NbW2MoSe8 (P3m1) was studied in PBE+D3(BJ), where its calculated band gap Eg equals 0.00 eV.
Sr2TiTaO6 (P4/mmm) (+3% strain along [100], no Poisson relaxation) was studied in WC, where its calculated band gap Eg equals 0.00 eV.
cassiterite (SnO2) ((001) plane strained biaxially by +2%, remaining dimensions unchanged) was studied in HSEsol, where its calculated band gap Eg equals 1.90 eV. As measured, unstrained SnO2 (P42/mnm) has a band gap of 3.62 eV (300 K).
Within PBEsol, BaRuO3 (Cmmm) (using the SrRuO3 cell parameters) is found to have a calculated band gap Eg of 0.00 eV.
AuTlI4 (P21/c) (+1.5% (001) biaxial strain) was studied in HSE06, where its calculated band gap Eg equals 0.74 eV.
Within r2SCAN+rVV10, ordered In0.75Ga0.25AlO3 (R3) (pressure: 10 GPa) is found to have a calculated band gap Eg of 3.64 eV.
Within HSE06@PBE, BaWO4 (I41/amd) is found to have a calculated band gap Eg of 6.25 eV.
Within PBE, Mn3Ni3Sn2 (Pm) is found to have a calculated band gap Eg of 0.00 eV.
Y2PCl3 (P4/mmm) (-1.5% (100) biaxial strain) was studied in PBEsol, where its calculated band gap Eg equals 0.00 eV.
ordered CaHf0.5Zr0.5O3 (P4/mmm) was studied in PBE, where its calculated band gap Eg equals 3.44 eV.
Within RPBE, MnP-type PdGe (Pnma) is found to have a calculated band gap Eg of 0.00 eV.
Within HSE06, rock-salt YN is found to have a calculated band gap Eg of 1.08 eV. Measurements on it find a band gap of 1.5 eV.
Pb2BiAsO6 (P4/mmm) was studied in PBE+rVV10L+U, where its calculated band gap Eg equals 0.00 eV.
Within PBE, a two-dimensional (2D) nanosheet of MnBi2Te4 (+6% equibiaxial in-plane strain) is found to have a calculated band gap Eg of 0.29 eV.
Pb2HfSnO6 (Pmm2) was studied in PBE, where its calculated band gap Eg equals 1.85 eV.
Within LDA, TiIrPd2Si4 (Pm) is found to have a calculated band gap Eg of 0.00 eV.